Simulation summary

With vdW-DF3-opt2, we obtain for Zr2Ni3CuGa2 (P3m1) a density of states within about 0.4 eV of the Fermi level of 0.608 states/eV per atom.
With rVV10, we obtain for O_S (site 3 of 4) in orthorhombic Ta₂WMoS₈ (Imm2) (1 in every 16 substituted) a substitution energy of -2.02 eV.
With HSE12s, we obtain for the tetragonal La₂Sc₄Ge₃O₂(101) surface (I4/mmm) (d_slab = 4.2 Å) (remark: doubtful: it includes the strain energy of another functional's geometry) a surface energy of 1.19 J/m2.
Calculations on cubic SrPd₄In (F-43m) with DFT (LDA) yield a density of states within about 0.4 eV of the Fermi level of 0.454 states/eV per atom.
Calculations on monoclinic Y₂CuAl₃ (Cm) with hybrid DFT (HSE06) yield a calculated band gap of 0.00 eV.
With DFT (PBEsol), we obtain for Zr substituting for Nb (next to 2 Al, 6 Mo and 6 Nb) in Nb6Mo5Al (C2/m) (1 in 12) a substitution energy of 0.18 eV.
With DFT (r2SCAN), we obtain for the tetragonal Sr₂CuGaO₃S(100) surface (P4/nmm) (d_slab = 5.8 Å) an ionization energy of 3.02 eV.
Calculations on neutral V_Se in cubic YPd₃Se₄ (Pm-3n) (32-atom simulation cell, with respect to the elemental phases) with hybrid DFT (HSE06) (remark: doubtful: it includes the strain energy of another functional's geometry) yield a defect formation energy of 2.49 eV.
With DFT (r2SCAN), we obtain for Hf2Zn2Ga (P4/mbm) a lattice constant a of 6.440 Å and a lattice constant c of 4.153 Å.
Calculations on the tetragonal Sc₄ZrAg(101) surface (P4/mmm) (d_slab = 9.3 Å) with hybrid DFT (HSE06) yield a calculated band gap of 0.00 eV.
Calculations on the tetragonal ZrIn₂Al(100) surface (I4/mmm) (d_slab = 8.2 Å) with DFT (LDA) yield a work function of 4.09 eV.
With DFT (r2SCAN), we obtain for tetragonal BaPdAlSi₂ (I-4m2) a lattice constant a of 4.329 Å and a lattice constant c of 10.74 Å.
With OFR2, we obtain for tetragonal SrLaTi₂O₆ (I-42m) a density of states within about 0.4 eV of the Fermi level of 0.295 states/eV per atom.
Calculations on the alpha-dicobalt silicide(110) surface (d_slab = 7.3 Å) with MACE-MPA-0 (machine-learned potential) yield a surface energy of 2.54 J/m2.
Calculations on orthorhombic ZrFe₂OsB₂ (Cmmm) with MACE-MPA-0 (machine-learned potential) yield an elastic Debye temperature of 535.7 K.
Calculations on tetragonal Rb₂CrCl₄ (rubidium tetrachlorochromate(II)) (I4/mmm) with hybrid DFT (HSE06) (remark: doubtful) yield a calculated band gap of 0.79 eV.